First-principles data

compound	system	functional	remark	distance between the attacked Mg and the leaving O [Å]	Mg–F distance (attacked atom to the molecule's F) [Å]	separation between the incoming molecule's F and the transferred H [Å]	internuclear distance r from the migrating H to the leaving-group O [Å]
CaMgSi₂O₆ with an amorphous structure	reaction Mg-O + HF → Mg-F + H-O of one molecule with one Mg-O bond, at one 1.92 Å bond picked as typical, with the attacked Mg bonded to 4 O, and the leaving O to 1 Si, 1 Mg and 1 Ca at angles of 128° and 133° to the bond, in the product	r²SCAN+rVV10	a learned potential made the glass; other bonds change too; the molecule falls apart with no barrier; the attacked bond doesn't fully break	2.04	2.04	2.02	0.99